DFT results

We ran HSEsol on ScAlB2N4 [No. 1] (P1 site ordering, fraction of unlike pairs = 56%) (remark: doubtful: the cells may differ in a second way, such as a distortion that only some of them made, so their differences needn't come from the stated change) and found that its calculated energy gap is 3.3 eV.

When CsYHgSe3 [Cmcm] (-1% biaxial strain in the (001) plane) is calculated with r2SCAN meta-GGA, the longest Hg–X distance (X = first-shell neighbor) is 2.736 Å and the strain perpendicular to the (001) plane is 0.285 %.

When CuCo7 [P4/mmm] is calculated with EAM (force field), the C44 is 97.31 GPa, the Voigt-Reuss-Hill Poisson ratio ν_VRH is 0.338, the longitudinal wave velocity of the polycrystalline aggregate is 5.312 km/s, the transverse elastic wave velocity in the polycrystal is 2.628 km/s and the Debye temperature from elastic constants is 392.1 K.

When GeCSi10 [No. 8] (strained +1.12% in shear between [010] and [001]) is calculated with GFN1-xTB (tight binding), the minimum optical phonon frequency ω_min at the Γ point (imaginary modes negative) is 40.33 cm^-1.

When tetragonal rutile SnO2 (at p = 8 GPa) is calculated with PBEsol+D3(BJ), the average electron effective mass is 0.19 mₑ. Experimentally, SnO2 (P42/mnm) at ambient pressure has an electron mass of 0.3 m_e (density-of-states).

When B2 RuHf [Pm-3m] is calculated with DFT (PBE), the C44 is 79.81 GPa, the Voigt-Reuss-Hill Poisson ratio ν_VRH is 0.287, the longitudinal wave velocity of the polycrystalline aggregate is 4.920 km/s, the transverse elastic wave velocity in the polycrystal is 2.688 km/s and the Debye temperature from elastic constants is 346.9 K.

We ran LDA (VWN) on MgCdTe2 [R-3m] and found that its average v_F is 4.131 10⁵ m/s.

We ran DFT (PBEsol) on FeCoPtNi [No. 47] (biaxially strained by +1% in the (001) plane) and found that its mean atomic volume is 12 Å^3/atom.

When Be3ZnO4 [No. 121] is calculated with r2SCAN+rVV10, the C33 is 277.1 GPa, the C44 is 156.8 GPa, the Voigt-Reuss-Hill Poisson ratio ν_VRH is 0.264, the longitudinal wave velocity of the polycrystalline aggregate is 9.317 km/s, the transverse elastic wave velocity in the polycrystal is 5.274 km/s and the Debye temperature from elastic constants is 877.7 K.

When Ga3AlP3Sb [No. 25] (in the unit cell of Ga3AlAs3Sb) is calculated with r2SCAN meta-GGA, the calculated smallest direct gap is 0.764 eV.

We ran r2SCAN meta-GGA on Li8VO5F [No. 173] and found that its maximum atom-resolved spin moment is 1.790 Bohr magnetons.

We ran DFT (PBE) on MgAl2HfO6 [P4/mmm] (at 6 GPa) (remark: without LO-TO splitting) and found that its highest phonon wavenumber at q = 0 (without LO–TO splitting) is 894 cm^-1.

When Au2Ga2SSe3 [P3m1] is calculated with rev-vdW-DF2, the density of states N(E) averaged over approximately E_F ± 0.2 eV is 0.348 states/eV per atom.

When PbSiCSn [No. 156] is calculated with DFT (PBE), the mean atomic volume is 20 Å^3/atom.

When TiCuAl2 [No. 31] is calculated with PET-OMat-S (machine-learned potential), the minimum optical phonon frequency ω_min at the Γ point (imaginary modes negative) is 86.94 cm^-1.

When Ga3AlAs3Sb [No. 38] is calculated with GFN1-xTB (tight binding), the mean atomic volume is 25 Å^3/atom.